DFT results

[optB88-vdW//rev-vdW-DF2] the reaction BH2F* → BHF* + H* on Mo(110) (remark: the same calculation in rev-vdW-DF2 missed its lab check): ETS − EIS, with the adsorbed reactant as initial state = 0.08 eV, energy of the activated complex relative to the reactant in the gas phase = -1.86 eV
[optB88-vdW//rev-vdW-DF2] surface step CH2C(CH)CH(ads) → CH2C(C)CH(ads) + H(ads) on CsCl-structured RuSi(110) with mixed Ru/Si termination (remark: the same calculation in rev-vdW-DF2 missed its lab check): ETS − EIS, with the adsorbed reactant as initial state = 0.61 eV
[optB88-vdW//rev-vdW-DF2] reaction Mo((CH3)3CN)2(N(CH3)2)(NH2)* → Mo((CH3)3CN)2(HN(CH3)2)(NH)* on Mo/N-terminated β-Mo2N(001) (remark: the same calculation in rev-vdW-DF2 missed its lab check): ETS − EIS, with the adsorbed reactant as initial state = 2.06 eV
[optB88-vdW//rev-vdW-DF2] elementary step O2* → 2O* on Ir(111) in the presence of 1.9 CH2CHCH2* per nm², 1.03 nm² cell (remark: the same calculation in rev-vdW-DF2 missed its lab check on clean surfaces' barriers): ETS − EIS, with the adsorbed reactant as initial state = 0.06 eV, reverse Ea relative to isolated adsorbed products = 2.26 eV, transition-state destabilization relative to the clean surface, both energies referenced to the gas (positive = less stable) = -0.21 eV
[r2SCAN+rVV10//rev-vdW-DF2] cleavage of hydrogen from surface-bound CH3CH2CH2CH3, with CH3CH2CH2CH2 and H both staying adsorbed, on RuAl(100) terminated by aluminum (remark: the same calculation in rev-vdW-DF2 missed its lab check): ETS − EIS, with the adsorbed reactant as initial state = 1.50 eV, energy of the activated complex relative to the reactant in the gas phase = 1.11 eV
[RPBE//rev-vdW-DF2] reaction MoO* → Mo* + O* on Mo/Si-terminated tetragonal MoSi2(110) (remark: only an estimate, as no saddle converged): ETS − EIS, with the adsorbed reactant as initial state = 0.81 eV
[rev-vdW-DF2] reaction Al(CH3CH(CH2)CH3)3* → Al(CH3CH(CH2)CH3)2* + CH3CH(CH2)CH3* on Al-terminated θ-CuAl2(001) precovered with 21.9 Cu per nm², 1.83 nm² cell (remark: this method missed its lab check on clean surfaces' barriers; the layer has a lower arrangement that the search missed; the layer is metastable): ETS − EIS, with the adsorbed reactant as initial state = 0.22 eV, energy of the activated complex relative to the reactant in the gas phase = -2.01 eV
[r2SCAN+rVV10//rev-vdW-DF2] decomposition of surface-bound Rh(CH3C(O)CHC(CH2)O)(acac) to adsorbed rhodium mono(acetylacetonate) and adsorbed CH3C(O)CHC(CH2)O on the rhodium (111) surface, acac: acetylacetonate (remark: the same calculation in rev-vdW-DF2 missed its lab check; DFT didn't follow the whole path; the slab's lower magnetic state isn't used): ETS − EIS, with the adsorbed reactant as initial state = 1.36 eV
[RPBE//rev-vdW-DF2] step with initial state CF* and final state C* + F* on Ru (0001): ETS − EIS, with the adsorbed reactant as initial state = 1.04 eV
[r2SCAN+rVV10//rev-vdW-DF2] dissociation step *Al(CH3)2Cl2 → *Al(CH3)Cl2 + *CH3 on the (110) facet of RhAl terminated by both Al and Rh (remark: the same calculation in rev-vdW-DF2 missed its lab check): ETS − EIS, with the adsorbed reactant as initial state = 0.02 eV
[optB88-vdW//rev-vdW-DF2] the reaction Si(CH3)(OCH(CH2N(CH3)2)(CH3))* → dmap* + SiCH3* on Cu(111), dmap: 1-dimethylamino-2-propoxide (remark: the same calculation in rev-vdW-DF2 missed its lab check): ETS − EIS, with the adsorbed reactant as initial state = 1.31 eV
[r2SCAN+rVV10//rev-vdW-DF2] loss of one H atom from adsorbed CH4 to the Al/Ni-terminated NiAl(110) surface, leaving CH3* and H* (remark: the same calculation in rev-vdW-DF2 missed its lab check): ETS − EIS, with the adsorbed reactant as initial state = 1.30 eV, energy of the activated complex relative to the reactant in the gas phase = 1.18 eV
[r2SCAN+rVV10//rev-vdW-DF2] surface reaction SiFI* → SiI* + F* on the Si-terminated IrSi(011) surface (axes b < a < c) (remark: the same calculation in rev-vdW-DF2 missed its lab check): ETS − EIS, with the adsorbed reactant as initial state = 0.59 eV
[RPBE//rev-vdW-DF2] reaction Ir(CH3CH(CH2)CH3)(CO)3* → Ir(CH3C(CH2)CH3)(CO)3* + H* on Al/Ir-terminated IrAl(110) (remark: further bonds break past the saddle): ETS − EIS, with the adsorbed reactant as initial state = 0.72 eV
[optB88-vdW//rev-vdW-DF2] dissociation of Al(N(CH3)2)I* into AlI* and N(CH3)2* on Al-terminated γ-TiAl(110) (remark: the same calculation in rev-vdW-DF2 missed its lab check): ETS − EIS, with the adsorbed reactant as initial state = 0.93 eV
[rev-vdW-DF2] Al(CH3CH(CH2)CH3)I2* → AlI2* + CH3CH(CH2)CH3* on Al3Sc(111) (mixed Al/Sc termination) (remark: this method missed its lab check): ETS − EIS, with the adsorbed reactant as initial state = 1.19 eV, energy of the activated complex relative to the reactant in the gas phase = -1.26 eV
[optB88-vdW//rev-vdW-DF2] loss of one H atom from adsorbed N2H4 to the Ni(111) surface, leaving NH2NH* and H* (remark: the same calculation in rev-vdW-DF2 missed its lab check): ETS − EIS, with the adsorbed reactant as initial state = 0.96 eV, energy of the activated complex relative to the reactant in the gas phase = -0.32 eV
[RPBE//rev-vdW-DF2] SiI3CH2CHCH2(a) → CH2CHCH2(a) + SiI3(a) at the Si-terminated CoSi2(111) surface (remark: the reactant is unbound in this method, so this means little): ETS − EIS, with the adsorbed reactant as initial state = 1.38 eV
[r2SCAN+rVV10//rev-vdW-DF2] cleavage of hydrogen from surface-bound CH2CH, with C2H2 and H both staying adsorbed, on Mo5Si3(110) terminated by silicon (remark: the same calculation in rev-vdW-DF2 missed its lab check; the barrier may be too low, as DFT didn't follow the whole path): ETS − EIS, with the adsorbed reactant as initial state = 0.70 eV
[rev-vdW-DF2] decomposition of adsorbed SiI3N(C(CH3)(NCH(CH3)2))(CH(CH3)2) to adsorbed N,N'-diisopropylacetamidinate and adsorbed SiI3 on the Ni termination of δ-Ni2Si(100) (indexed with b < a < c), iPr-amd: N,N'-diisopropylacetamidinate (remark: this method missed its lab check; a lower, chelated state may have been missed; the path may rise further; only an estimate, as no saddle converged; further bonds break past the saddle): ETS − EIS, with the adsorbed reactant as initial state = 0.05 eV
[optB88-vdW//rev-vdW-DF2] elementary step cyclo[CH2CH2CH2CH2CH2CH]* → cyclo[CH2CH2CH2CH2CHCH]* + H* on the N/Ti-terminated TiN(100) surface (remark: the same calculation in rev-vdW-DF2 missed its lab check): ETS − EIS, with the adsorbed reactant as initial state = 1.12 eV
[rev-vdW-DF2] cleavage of hydrogen from surface-bound W(OH)F4, with WOF4 and H both staying adsorbed, on tetragonal WSi2(112) terminated by silicon (remark: this method missed its lab check): ETS − EIS, with the adsorbed reactant as initial state = 1.42 eV
[r2SCAN+rVV10//rev-vdW-DF2] the reaction TiCl4* → TiCl3* + Cl* on Si-terminated C54-TiSi2(111) (remark: the same calculation in rev-vdW-DF2 missed its lab check): ETS − EIS, with the adsorbed reactant as initial state = 0.24 eV, energy of the activated complex relative to the reactant in the gas phase = -0.52 eV
[optB88-vdW//rev-vdW-DF2] reaction Me-amd* → CH3NC(CH3)NCH2* + H* on Co/Si-terminated CoSi(100), Me-amd: N,N'-dimethylacetamidinate (remark: the same calculation in rev-vdW-DF2 missed its lab check): ETS − EIS, with the adsorbed reactant as initial state = 0.80 eV
[optB88-vdW//rev-vdW-DF2] the reaction cyclo[CH(SiCl)CHCHCHCH]* → (Cp)* + SiCl* on Si-terminated NbSi2(10-12) (remark: the same calculation in rev-vdW-DF2 missed its lab check; the barrier may be too low, as DFT didn't follow the whole path): ETS − EIS, with the adsorbed reactant as initial state = 0.49 eV
[rev-vdW-DF2] reaction Co(Me-amd)2* → Co(Me-amd)* + Me-amd* on Al/Co-terminated CoAl(110), Me-amd: N,N'-dimethylacetamidinate (remark: this method missed its lab check; DFT didn't follow the whole path): ETS − EIS, with the adsorbed reactant as initial state = 0.42 eV, energy of the activated complex relative to the reactant in the gas phase = -3.27 eV
[rev-vdW-DF2] cleavage of hydrogen from surface-bound CNH, with CN and H both staying adsorbed, on NiSi2(111) terminated by silicon (remark: this method missed its lab check): ETS − EIS, with the adsorbed reactant as initial state = 0.64 eV
[optB88-vdW//rev-vdW-DF2] cleavage of hydrogen from surface-bound COOH, with CO2 and H both staying adsorbed, on TaSi2(10-12) terminated by silicon (remark: the same calculation in rev-vdW-DF2 missed its lab check): ETS − EIS, with the adsorbed reactant as initial state = 0.70 eV
[r2SCAN+rVV10//rev-vdW-DF2] PO* → O* + P* on Al-terminated Al3Ta(110) (remark: the same calculation in rev-vdW-DF2 missed its lab check; the saddle is mainly another motion than the bond's breaking): ETS − EIS, with the adsorbed reactant as initial state = 0.19 eV